hydroxylated (101) face of α-cristobalite (SiO2) bearing 4.9 Q³ silanols per nm², etch step (*O)3SiF + HF(g) + MeOH(g) → (*O)2SiF2 + *OH + CH3OH(g) (HF breaking the Si-O back bond, with MeOH as the proton's relay), cell area 1.63 nm²; transition-state theory on HSE06-D3(BJ)//r2SCAN+rVV10 with a ωB97M-V cluster correction (remark: r2SCAN+rVV10 missed its lab check on barriers; the products lie above the transition state); log10(k/s⁻¹) for barrier crossing from the adsorbed state at 25 °C -14.7; log10(k/s⁻¹) for barrier crossing from the adsorbed state at 250 °C -3.3; log10(k/s⁻¹) for barrier crossing from the adsorbed state at 600 °C 2.8
Langmuir–Hinshelwood step MoO(OH)* + H* → MoO* + H2O* on the Si-terminated (10-11) plane of hexagonal-phase MoSi2; harmonic transition-state theory on r2SCAN+rVV10//rev-vdW-DF2 (remark: the same calculation in rev-vdW-DF2 missed its lab check on barriers; the barrier may be far too high, as the path may not begin at the reactant's lowest pose; only an estimate, as no saddle converged); log₁₀(k_1/s⁻¹), forward step, per site with θ = 1 for each adsorbed reactant, T = 200 °C -10.9; log₁₀(k_1/s⁻¹), forward step, per site with θ = 1 for each adsorbed reactant, T = 300 °C -6.2; log₁₀(k_1/s⁻¹), forward step, per site with θ = 1 for each adsorbed reactant, T = 400 °C -2.8; log10(k_rev/s⁻¹) at 300 °C, per site at unit coverages 7.7
CH2CHCHCH2/Ir(111) adsorption system; RPBE//rev-vdW-DF2 (remark: the same calculation in rev-vdW-DF2 missed its lab check); binding energy to the surface (negative if bound) -1.03 eV; formation energy relative to CH4(g) and H2(g) 4.04 eV
CHCCHCHCC/Ru(10-11) adsorption system; optB88-vdW//rev-vdW-DF2 (remark: the same calculation in rev-vdW-DF2 missed its lab check); formation energy relative to CH4(g) and H2(g) 5.18 eV
bare NiAl(110), F atom (bonded to 2 Al of the surface) of reacted SF4 (split into S (on Al and Ni), 2 × F (on Al and Ni) and 2 × F (on Al)), coverage 1.08 per nm²; RPBE ΔSCF on r2SCAN+rVV10 geometries (remark: not checked against measurements; other products may be lower); F 1s binding energy shift relative to the average over inequivalent F atoms bonded to S in gas-phase SF4, with the adsorbate-free surface's work function added -4.17 eV
Ta3N5 in Cmcm, interstitial Si; r2SCAN with HSE06 band edges + a hydrogenic model with r2SCAN's band mass (remark: a lower state may be missing); ε(+1/+2) − E_v 2.26 eV; E_c − ε(+1/+2) 0.01 eV; ε(0/+1) − E_v 2.27 eV; E_c − ε(0/+1) 0.00 eV
CNH* dissociation to CN* + H* on the HfN(100) surface exposing both Hf and N; r2SCAN+rVV10//rev-vdW-DF2 (remark: not checked against measurements; the program warned about an electronic state); energy of reaction with all species adsorbed separately -1.02 eV
La-substituted polar orthorhombic Hf0.5Zr0.5O2 with La on 6.25% of cation sites and 1.56% of the O sites vacant to compensate it, (001) film under -1% biaxial strain, one quasirandom Hf15Zr15La2O63 supercell, lowest of the unconstrained polarization-reversal paths found, 32 f.u. reversed; HSE06 on r2SCAN+rVV10 geometries (remark: not checked against measurements); energy barrier for polarization reversal 45.2 meV per formula unit
bare W(100) surface, one impact of a neutral 15 eV He atom, incident along the normal, on a line that passes 1.36 Å from W at the top and 1.23 Å from W 1.5 Å below the top, slab at 0 K, at the moment of the greatest force on the projectile; r2SCAN (remark: not checked against measurements; one trajectory, not a mean); potential energy U, with U = 0 for the slab at rest and the projectile infinitely far away 11.41 eV
wurtzite gallium(III) nitride, silicon-for-nitrogen substitution (Si_N), q = 0, point group Cs, approximately C_3v; r2SCAN; interatomic distance d_Si–Ga from the defect Si, averaged over 4 adjacent Ga atoms 2.231 angstrom; net spin magnetic moment 1 μB
RuAl in Pm-3m, free-standing 0.63 nm thick (110) film, 3 atomic layers, with 7.9 H atoms/nm² adsorbed in an ordered layer on the top face, 300 K, current along [1-10]; PBEsol on rescaled r2SCAN geometries (remark: not checked against measurements; functionals differ widely on its moments); width-normalised ballistic conductance for a chemical potential shift of -0.2 eV 6.72 G₀/nm; width-normalised ballistic conductance for a chemical potential shift of -0.1 eV 6.08 G₀/nm; width-normalised ballistic conductance for a chemical potential shift of +0.1 eV 6.15 G₀/nm; width-normalised ballistic conductance for a chemical potential shift of +0.2 eV 5.98 G₀/nm
amorphous TiO2, reaction Ti-O + NH3 → Ti-NH2 + H-O of one molecule with one Ti-O bond, at one 1.79 Å bond picked for a low product, with the attacked Ti bonded to 5 O, and the leaving O to 2 Ti at an angle of 138° to the bond; PBE0-D3(BJ) on r2SCAN+rVV10 geometries (remark: barely checked against measurements; a learned potential made the glass; other bonds change too; probably about 0.2 eV too low, to judge by coupled cluster on molecules; the search is unsure in glasses with a metal; the attacked bond doesn't fully break); saddle-point energy (isolated molecule + pristine glass taken as zero) 0.83 eV; barrier to reaction from the molecule's energetically most favourable state beside the bond 1.64 eV
V_O–2H complex near the a-Al2O3/bixbyite In2O3(001) interface, 2.4 Å inside the bixbyite In2O3 layer, measured from interface 1; HSE06 (remark: one site in one model; one charge is only metastable; this method missed its lab check); +2/0 ionization level above the VBM of bixbyite In2O3 3.40 eV
the (-122) twin boundary in monoclinic HfO2; r2SCAN; maximum interstitial hole radius (hole center to nearest nucleus) 2.15 angstrom
gas-phase DEA reaction TiF2(OH) + e⁻ → TiF(OH) + F⁻; r2SCAN-D4//ωB97X-D3(BJ) (remark: not checked against measurements); 0 K thermochemical threshold energy 3.18 eV
[Zr(H3SiO4)2(OH)2(H2O)3]⁰(aq), pentagonal bipyramidal, singlet, ligand bound by 2 O, protonated at O ×6; ligand, in any protonation state: silicate; ωB97M-V/SMD//B3LYP-D4 with no outer waters; highest occupied MO energy -10.676 eV; energy of the lowest unoccupied molecular orbital (which may be diffuse) 0.445 eV; continuum solvation energy -252.9 kJ mol⁻¹; magnitude of the dipole moment 19.98 D
parallel bilayer of MgCl2 on H-MoTe2 in AbA CaB stacking, site order bottom to top, uppercase = anion, coherently strained layers; rev-vdW-DF2 (remark: not checked against measurements); change in electrostatic potential from the bottom vacuum to the top vacuum 178.8 mV; in-plane rigid-layer mode frequency 13.8 cm-1; out-of-plane rigid-layer mode frequency 33.0 cm-1
non-crystalline Al2O3 with 7.2 surface OH groups per square nanometer, reaction O-[C3H9Si]* + MoO2Cl2 → O-MoOCl2(O[C3H9Si])* at a full inhibitor layer of (diethylamino)trimethylsilane (bound by SiMe3(NEt2) + H* → SiC3H9* + C4H11N; 2.7 per nm²), surface cell area 1.11 nm²; r2SCAN+rVV10 (remark: not checked against measurements; one patch of a glass that a learned potential made; the slab has a lower form); TS energy relative to separated reactants 0.81 eV; barrier height measured from the adsorbed state 1.41 eV; ΔE, separated reactants → adsorbed products -0.51 eV
an adlayer of CO on Sc/Si-terminated ScSi(010) (axes c < a < b), 1.16 nm² cell; RPBE//rev-vdW-DF2 (remark: not checked against measurements); average E_ads at 0.9 adsorbates/nm², negative for exothermic adsorption -1.16 eV; average E_ads at 3.4 adsorbates/nm², negative for exothermic adsorption -1.14 eV; average E_ads at 4.3 adsorbates/nm², negative for exothermic adsorption -1.02 eV; average E_ads at 5.2 adsorbates/nm², negative for exothermic adsorption -0.94 eV; average E_ads at 6.9 adsorbates/nm², negative for exothermic adsorption -0.79 eV; average E_ads at 8.6 adsorbates/nm², negative for exothermic adsorption -0.65 eV
gas-phase dissociation Mo(NtBu)H → MoH + NtBu; CCSD(T)//ωB97X-D3(BJ) (remark: not checked against measurements; some of this molecule's thresholds have a large triples correction); bond dissociation energy at 0 K 4.33 eV
isolated system of one neutral sulfur atom and one neutral tungsten atom, lowest electronic state found, relative to the separated-atom limit; scalar-relativistic MP2 (remark: not checked against measurements; lacks spin-orbit coupling, which matters here); interatomic potential energy U(r) at r = 0.9 Å 197.8 eV; interatomic potential energy U(r) at r = 1 Å 122.4 eV; interatomic potential energy U(r) at r = 1.1 Å 76.95 eV; interatomic potential energy U(r) at r = 1.2 Å 48.76 eV; interatomic potential energy U(r) at r = 1.3 Å 29.18 eV; interatomic potential energy U(r) at r = 1.4 Å 16.00 eV
orthorhombic antipolar ZrO2 (space group No. 61, Pbca) containing nickel on 9.38% of its cation sites and charge-balancing oxygen vacancies on 4.69% of its O sites, fully relaxed, single Zr29Ni3O61 SQS; r2SCAN+rVV10; mean Bader charge on Ni atoms 1.31 e; mean Bader charge on Zr atoms 2.68 e; mean Bader charge on O atoms -1.34 e
gas-phase dissociation NHiPr⁺ (rearranged) → (CH3)2CNH⁺ + H, parent molecule: isopropylaminyl radical; ωB97M-V//ωB97X-D3(BJ) (remark: not checked against measurements); dissociation energy at 0 K 5.22 eV
interstitial F at the coincidence interface of tetragonal MoSi2(110) with β-Si3N4(0001), solute coverage 1 atom per 0.53 nm², 3:1 coincidence cell, 29.9° rotation, Si3N4 strained 3.1% and 2.8%; r2SCAN (remark: this method missed its lab check; an idealized interface, with no sites tried inside the Si3N4; the fracture surfaces are metastable; includes a transfer of charge that parted faces wouldn't have); Rice-Wang strengthening energy per solute atom (positive = strengthening, negative = embrittling), solute remaining on the Si3N4 surface -1.76 eV; change in work of separation per unit area, solute on the Si3N4 fracture surface -0.53 J m⁻²
gaseous SiMe3(O2CH), name: (formato)trimethylsilane; B2GP-PLYP-D3(BJ)//ωB97X-D3(BJ) (remark: not checked against measurements; the ion is at best metastable); adiabatic EA -0.98 eV; VDE (anion) 1.29 eV
the gas-phase dissociation BMe(OH) → BMe + OH; ωB97M-V//ωB97X-D3(BJ) (remark: not checked against measurements); bond dissociation energy at 0 K 5.07 eV
wurtzite BeO in P63mc, C on Be's site, charge -4, C relaxed off the site, like an interstitial beside a vacancy, no free-carrier scattering, 1e20 defects/cm³, averaged over directions; r2SCAN + T-matrix and Boltzmann transport (remark: this method missed its lab check on dopants that give free carriers; the defect's scattering is probably a little low); κ_L (300 K, defect IFC perturbation only) 93.1 W m⁻¹ K⁻¹
an isolated pair of neutral Kr and Zr atoms, lowest electronic state found, head-on collision, by centre-of-mass energy; scalar-relativistic ωB97M-V (remark: not checked against measurements); classical turning point at 1000 eV 0.634 angstrom; classical turning point at 3000 eV 0.4544 angstrom
beta-silicon nitride, rhenium-for-silicon substitution (Re_Si), spin magnetic moments of 1 and 0 μB in charge states -2 and -3, respectively; r2SCAN (remark: one charge is never the lowest (negative U); such values missed their lab check); structural relaxation energy of the q = -2 state from the atomic positions of the q = -3 state 0.82 eV; Huang-Rhys parameter for charge state -2, from the relaxed geometry of charge state -3 20; energy of the effective phonon mode at charge -2, 1D configuration coordinate for the -2/-3 transition 33 meV; structural relaxation energy of the q = -3 state from the atomic positions of the q = -2 state 0.82 eV; Huang-Rhys parameter for charge state -3, from the relaxed geometry of charge state -2 20; energy of the effective phonon mode at charge -3, 1D configuration coordinate for the -2/-3 transition 33 meV
monolayer puckered GeSe (free-standing) containing Se_Ge; dielectric-dependent range-separated hybrid r2SCAN (remark: a charge is only barely stable; such values missed their lab check); ε(+1/+2) − E_v 0.01 eV; E_c − ε(+1/+2) 2.65 eV; vacuum-aligned ε(+2/+1) -5.51 eV
2H-aluminum nitride, carbon interstitial defect (C_i), charge +3, spin 1/2, about C3v symmetry, nucleus: Al with 4 N at 1.81 to 1.94 Å and 1 C at 2.24 Å, 2.24 Å from the atom with the most spin, mean of 3 alike; r2SCAN on HSE06 geometries (remark: this charge is never the stable one; a lower, rearranged state exists); integrated spin magnetization in the atom's Voronoi volume 0.006 electrons
Au3/Mo(110), most favorable stacked or standing-up configuration; r2SCAN+rVV10; minimum Au–Au distance within the cluster 2.63 angstrom; shortest distance to a surface Mo atom 2.68 angstrom; Σq_Bader over the cluster atoms -1.23 e; net Hirshfeld spin moment of the cluster 0.0 μB; E_adh (vs. isolated cluster at its as-adsorbed geometry, positive if bound) 7.41 eV